Pm-3m TbHg(110) on P-3m1 Mg3Nb6O11(11-20) was studied in r²SCAN+rVV10 with HSE06 band edges (remark: this method failed a lab check: a barrier's change between two metals on one substrate; 4f levels left out), where its E<sub>c</sub> − E<sub>F</sub> at the interface equals 0.61 eV and its E<sub>F</sub> − E<sub>v</sub> at the interface equals 0.57 eV. Within r²SCAN+rVV10 with HSE06 band edges, In(101) bonded to Sc<sub>2</sub>O<sub>3</sub>(110) is found to have an E<sub>c</sub> − E<sub>F</sub> at the interface of 1.83 eV. Within r²SCAN with hybrid band edges, amorphous Y0.6Si0.4O1.7 on Ga2AsP (remark: a learned potential made the glass; this method failed its lab check) is found to have a conduction-band edge of Y<sub>0.6</sub>Si<sub>0.4</sub>O<sub>1.7</sub> above that of Ga<sub>2</sub>AsP of 2.243 eV and a valence-band edge of Ga<sub>2</sub>AsP above that of Y<sub>0.6</sub>Si<sub>0.4</sub>O<sub>1.7</sub> of 2.848 eV. Within r²SCAN+rVV10 with HSE06 band edges, TaB<sub>2</sub>(0001)/hexagonal GaN(10-10) (remark: this method failed a lab check: a barrier's change between two metals on one substrate) is found to have an E<sub>c</sub> − E<sub>F</sub> at the interface of 1.02 eV and an E<sub>F</sub> − E<sub>v</sub> at the interface of 2.18 eV.